DFT results

When the (100) surface of Si2CGe (Pmn21) (6.8 Å film) is calculated with DFT (PBE), the electron affinity (EA) is 4.61 eV.
When a neutral Pt vacancy in L11 CuPt (R3̄m) (32-atom supercell, Pt-rich conditions) is calculated with PET-OMat-S (machine-learned potential), the E_form is 1.96 eV.
When As substituting for Ge in Si6C5Ge (P1) (1 in 4) is calculated with MACE-MPA-0 (machine-learned potential), the substitutional energy is -0.87 eV.
We ran DFT (PBEsol) on a film, in (110) orientation, of Al₂CoIr (approx. thickness 8 Å, Pt instead of the outermost Al) and found that its DOS within ~0.2 eV of EF is 1.215 states/eV per atom, its electron spin polarization in an energy window around EF is -37.11 % and its maximum site-projected spin moment is 1.225 Bohr magnetons.
We ran optB88-vdW on the Co₃Si (0001) surface (P6₃/mmc) (film 3.9 angstroms in thickness) and found that its DOS within ~0.2 eV of EF is 2.243 states/eV per atom.
We ran DFT (PBEsol) on a film, in (001) orientation, of GaCo₂As (slab thickness of about 9 Å, indexed in the ordered cell, Co atoms nearest the surface replaced with Ni) and found that its DOS within ~0.2 eV of EF is 0.737 states/eV per atom.
We ran DFT (PBE) on the ordered Zr₀.₅Hf₀.₅O₂ (100) surface (I4̄m2) (film 8.1 angstroms in thickness) and found that its γ_surf is 0.90 J/m2.
We ran r2SCAN+D3(BJ) on AlGaAsP (Cm) and found that its cell volume per atom is 21.3 Å^3/atom.
We ran DFT (PBEsol) on TiMoSi2 (P-6m2) (remark: without LO-TO splitting) and found that its maximum zone-center phonon frequency (no LO-TO splitting) is 427 cm^-1.
We ran DFT (PBEsol) on a neutral Br-on-Cl antisite in a sheet of Ti2N2ClBr (24-atom cell) (remark: doubtful) and found that its ionization potential is 6.21 eV.
We ran rVV10 on the fluorite CdF₂ (111) surface (Fm3̄m) (film 6.2 angstroms in thickness) (remark: doubtful: it includes the strain energy of another functional's geometry) and found that its γ_surf is 0.50 J/m2.
We ran r2SCAN+D3(BJ)-ATM on the NbSiAs (100) surface (P4/nmm) (film 5.2 angstroms in thickness) and found that its calculated VBM–CBM gap is 0.00 eV. In experiments on bulk NbSiAs (PbFCl type, P4/nmm), the band gap is 0 eV (a metal, no gap).